Relaxed structures from a DFT study of the gas-phase protolysis Si(CH3)3(N(CH3)2) + CH3CH2OH → Si(CH3)2(N(CH3)2)(OCH2CH3) + CH4

They can include metastable forms and fragments. Learned potentials proposed many of the starting structures.

A free molecule (6 C, 17 H, 1 N, 1 O and 1 Si atoms, singlet), relaxed in ωB97X-D3(BJ):
26
pbc="F F F"
C 2.921 0.444 1.508
H 3.385 1.393 1.82
H 2.463 -0.028 2.391
H 3.71 -0.225 1.133
C 1.875 0.686 0.433
H 1.087 1.362 0.815
H 2.336 1.186 -0.44
O 1.307 -0.55 0.032
Si -0.174 -0.605 -0.714
C -0.083 0.209 -2.391
H 0.24 1.26 -2.33
H 0.653 -0.329 -3.009
H -1.051 0.178 -2.916
C -0.527 -2.426 -0.86
H 0.294 -2.936 -1.388
H -1.46 -2.598 -1.42
H -0.63 -2.898 0.128
N -1.359 0.201 0.237
C -2 1.456 -0.088
H -1.827 1.724 -1.139
H -3.094 1.397 0.066
H -1.625 2.29 0.54
C -1.568 -0.211 1.612
H -2.643 -0.352 1.833
H -1.174 0.535 2.331
H -1.056 -1.164 1.814

The reactants' complex (7 C, 21 H, 1 N, 1 O and 1 Si atoms, singlet), relaxed in ωB97X-D3(BJ):
31
pbc="F F F"
C 0.539 -1.396 1.456
H 0.617 -0.489 2.072
H 1.558 -1.8 1.325
H -0.05 -2.145 2.022
N -0.049 -1.085 0.16
C -0.142 -2.272 -0.685
H -0.784 -3.059 -0.242
H -0.548 -2.008 -1.672
H 0.861 -2.704 -0.846
Si -1.401 0.032 0.107
C -2.956 -0.757 0.795
H -3.804 -0.054 0.758
H -3.239 -1.651 0.217
H -2.819 -1.061 1.845
C -0.967 1.533 1.134
H -0.003 1.97 0.83
H -1.743 2.303 0.994
H -0.92 1.307 2.211
C -1.672 0.526 -1.673
H -2.371 1.376 -1.722
H -0.724 0.828 -2.146
H -2.106 -0.291 -2.271
C 3.032 1.426 0.223
H 3.345 2.447 0.497
H 3.923 0.78 0.204
H 2.36 1.054 1.014
C 2.336 1.412 -1.133
H 1.458 2.09 -1.113
H 3.015 1.803 -1.908
O 1.96 0.112 -1.545
H 1.295 -0.227 -0.91
